formula, case, theory, remark, charge state of lowest formation energy over the whole Si band gap [e]
Si4O5N2 on Si(001), "Si dangling bond (backed by three Si, a centre of the Pb family) with added SH near the interface, 0.9 Å into the Si from interface 1", TASK, one site in one model; shallow levels aren't counted; a lower structure may be missing, 0.00
S-substituted N dangling bond (two Si neighbours) near the Si3N4/Si(001) interface, 0.4 Å into the amorphous Si3N4 from interface 1, r2SCAN, one site in one model; shallow levels aren't counted; its depth differs with its charge, 0.00
regular Si atom (as a self-trapping site) near the interface of SiO2 on Si(001) (model 2), "4.9 Å into the amorphous SiO2 from interface 2, at a site bonded to 4 O", HSE06, one site in one model; shallow levels aren't counted, 0.00
O_i near the interfaces of Hf0.5Zr0.5O2 with a SiO2 interlayer on Si(001), "0.6 Å into the Si from interface 1, the upper (001) face of Si against SiO2, bonded to 2 Si at charge 0", HSE06, one site in one model; shallow levels aren't counted; the defect moves or rebonds away from this site, 0.00
Si_3≡Si• plus SH near the Si(001) interface with HfO2, "0.7 Å into the Si from interface 2, the lower (001) face of Si against HfO2", r2SCAN, one site in one model; shallow levels aren't counted; a lower structure may be missing; the passivant also bonds to other atoms; a nearby site is lower; a lower state of another sort isn't counted; its depth differs with its charge, 0.00
a Si dangling bond (backed by two Si and one O) with added Cl near the interface of HfO2/SiO2 on Si(001), "0.5 Å into the Si from interface 4, the lower (001) face of Si against SiO2", r2SCAN, one site in one model; shallow levels aren't counted; a lower structure may be missing, 0.00
interstitial O near the interface of ZrO2/SiO2 on Si(001), "1.5 Å into the amorphous SiO2 from interface 3, the second interface of SiO2 with ZrO2, bonded to 1 O + 1 Si at charge 0, bonded to 2 Si at charge -2", HISS, one site in one model; shallow levels aren't counted, -2
O vacancy near the interface of Al2O3/SiO2 on Si(001), "2.2 Å into the amorphous SiO2 from interface 3, the second interface of SiO2 with Al2O3, at a site bonded to 1 Al + 1 Si", HISS, one site in one model; shallow levels aren't counted, 0.00
missing O atom near the interface of an Al2O3 film on Si(001), "1.0 Å into the amorphous Al2O3 from interface 2, the lower (001) face of Si against Al2O3, at a site bonded to 2 Al + 1 Si", HISS, one site in one model; shallow levels aren't counted; a nearby site is lower; a lower state of another sort isn't counted, 0.00